AuKTe (No. 51), temperature: 600, doping: 20 / scattering in proportion to the density of states in r2SCAN with spin-orbit coupling / Seebeck coefficient at 600 K and an electron concentration of 10²⁰ cm⁻³ with a scattering rate proportional to the density of states: -107 uV/K / p-type Seebeck coefficient S (10²⁰ cm⁻³, 600 K, DOS-proportional scattering): 199 uV/K
rock-salt potassium hydride, temperature: 600, bands: hse06, doping: 20 / Boltzmann transport with scattering in proportion to the density of states (r2SCAN's bands fitted to HSE06's, with spin-orbit coupling) / Seebeck coefficient at 600 K and an electron concentration of 10²⁰ cm⁻³ with a scattering rate proportional to the density of states: -192 uV/K / p-type Seebeck coefficient S (10²⁰ cm⁻³, 600 K, DOS-proportional scattering): 425 uV/K
AlLi₃P₂ (No. 115), temperature: 600, doping: 20 / scattering in proportion to the density of states in r2SCAN with spin-orbit coupling / Seebeck coefficient at 600 K and an electron concentration of 10²⁰ cm⁻³ with a scattering rate proportional to the density of states: -153 uV/K / p-type Seebeck coefficient S (10²⁰ cm⁻³, 600 K, DOS-proportional scattering): 303 uV/K
ZnCu₂GeTe₄ (No. 25), temperature: 600, doping: 20 / scattering in proportion to the density of states in r2SCAN with spin-orbit coupling / Seebeck coefficient at 600 K and an electron concentration of 10²⁰ cm⁻³ with a scattering rate proportional to the density of states: -10 uV/K / p-type Seebeck coefficient S (10²⁰ cm⁻³, 600 K, DOS-proportional scattering): -8 uV/K
1T-tin disulfide, temperature: 600, doping: 20 / scattering in proportion to the density of states in r2SCAN with spin-orbit coupling / Seebeck coefficient at 600 K and an electron concentration of 10²⁰ cm⁻³ with a scattering rate proportional to the density of states: -220 uV/K / p-type Seebeck coefficient S (10²⁰ cm⁻³, 600 K, DOS-proportional scattering): 320 uV/K
LiH (lithium hydride) (No. 194), temperature: 600, doping: 20 / scattering in proportion to the density of states in r2SCAN with spin-orbit coupling / Seebeck coefficient at 600 K and an electron concentration of 10²⁰ cm⁻³ with a scattering rate proportional to the density of states: -185 uV/K / p-type Seebeck coefficient S (10²⁰ cm⁻³, 600 K, DOS-proportional scattering): 310 uV/K
3R-ZrCl2 (R3m) / Boltzmann transport with scattering in proportion to the density of states (r2SCAN's bands fitted to HSE06's, with spin-orbit coupling) / Seebeck coefficient at 600 K and an electron concentration of 10²⁰ cm⁻³ with a scattering rate proportional to the density of states: -246 uV/K / p-type Seebeck coefficient S (10²⁰ cm⁻³, 600 K, DOS-proportional scattering): 224 uV/K
BeSrAsH (No. 156), temperature: 600, doping: 20 / scattering in proportion to the density of states in r2SCAN with spin-orbit coupling / Seebeck coefficient at 600 K and an electron concentration of 10²⁰ cm⁻³ with a scattering rate proportional to the density of states: -213 uV/K / p-type Seebeck coefficient S (10²⁰ cm⁻³, 600 K, DOS-proportional scattering): 116 uV/K
BeLiP (No. 129), temperature: 600, doping: 20 / scattering in proportion to the density of states in r2SCAN with spin-orbit coupling / Seebeck coefficient at 600 K and an electron concentration of 10²⁰ cm⁻³ with a scattering rate proportional to the density of states: -64 uV/K / p-type Seebeck coefficient S (10²⁰ cm⁻³, 600 K, DOS-proportional scattering): 219 uV/K
Janus SnSeS, temperature: 600, doping: 20 / scattering in proportion to the density of states in r2SCAN with spin-orbit coupling / Seebeck coefficient at 600 K and an electron concentration of 10²⁰ cm⁻³ with a scattering rate proportional to the density of states: -202 uV/K / p-type Seebeck coefficient S (10²⁰ cm⁻³, 600 K, DOS-proportional scattering): 204 uV/K
TaKTe₂ (No. 194), temperature: 600, bands: hse06, doping: 20 / Boltzmann transport with scattering in proportion to the density of states (r2SCAN's bands fitted to HSE06's, with spin-orbit coupling) / Seebeck coefficient at 600 K and an electron concentration of 10²⁰ cm⁻³ with a scattering rate proportional to the density of states: -303 uV/K / p-type Seebeck coefficient S (10²⁰ cm⁻³, 600 K, DOS-proportional scattering): 92 uV/K
Cu₂SiSe₃ (No. 44), temperature: 600, doping: 20 / scattering in proportion to the density of states in r2SCAN with spin-orbit coupling / Seebeck coefficient at 600 K and an electron concentration of 10²⁰ cm⁻³ with a scattering rate proportional to the density of states: -66 uV/K / p-type Seebeck coefficient S (10²⁰ cm⁻³, 600 K, DOS-proportional scattering): -38 uV/K
UOBr4 (I4/m), temperature: 600, doping: 20 / scattering in proportion to the density of states in r2SCAN with spin-orbit coupling / Seebeck coefficient at 600 K and an electron concentration of 10²⁰ cm⁻³ with a scattering rate proportional to the density of states: -415 uV/K / p-type Seebeck coefficient S (10²⁰ cm⁻³, 600 K, DOS-proportional scattering): 292 uV/K
stannite CdCu₂SiTe₄, temperature: 600, doping: 20 / scattering in proportion to the density of states in r2SCAN / Seebeck coefficient at 600 K and an electron concentration of 10²⁰ cm⁻³ with a scattering rate proportional to the density of states: -61 uV/K / p-type Seebeck coefficient S (10²⁰ cm⁻³, 600 K, DOS-proportional scattering): 188 uV/K
NdSrON (No. 123), temperature: 600, doping: 20 / scattering in proportion to the density of states in r2SCAN / Seebeck coefficient at 600 K and an electron concentration of 10²⁰ cm⁻³ with a scattering rate proportional to the density of states: -48 uV/K / p-type Seebeck coefficient S (10²⁰ cm⁻³, 600 K, DOS-proportional scattering): 138 uV/K
As₂Te₂S (No. 166), temperature: 600, doping: 20 / scattering in proportion to the density of states in r2SCAN / Seebeck coefficient at 600 K and an electron concentration of 10²⁰ cm⁻³ with a scattering rate proportional to the density of states: -89 uV/K / p-type Seebeck coefficient S (10²⁰ cm⁻³, 600 K, DOS-proportional scattering): 128 uV/K